Simulation summary

At the GGA-PBEsol level, YFe3 (R-3m) shows an E_form of -0.04 eV/atom.